DFT results

1. In$_{2}$GaPSb$_{2}$ (I$\bar{4}$m2), (100)-oriented surface, 6.6 Å film: DFT (r2SCAN) ionization energy 4.77 eV
2. Sr2CdAs2 (Cmc21), (100) surface, 8.8 Å film: DFT (PBEsol) ionization energy 3.76 eV
3. ZrBrCl, point defect Se$_{Cl}$ in a sheet, 12.5% Se: hybrid DFT (HSE06) (remark: doubtful: the step to a band edge, which was taken from another method's bands, may not hold here) ionization energy 4.80 eV
4. InGaP$_{2}$ (P3m1), (11$\bar{2}$0)-oriented surface, 6.0 Å film: DFT (PBEsol) ionization energy 5.54 eV
5. In$_{2}$Ga$_{2}$AsSb$_{3}$ (P3m1), (11$\bar{2}$0)-oriented surface, 11.0 Å film: hybrid DFT (HSE06) ionization energy 4.99 eV
6. CdAt$_{2}$ (R$\bar{3}$m), 2D slab, 4 layers: r2SCAN+D3(BJ) ionization energy 6.00 eV
7. Sc2InN3 (C2/c), (010) surface, 14.4 Å film: DFT (r2SCAN) ionization energy 4.30 eV
8. Na$_{2}$LiCoH$_{6}$ (P$\bar{3}$m1), (11$\bar{2}$0)-oriented surface, 10.0 Å film: TM ionization energy 4.33 eV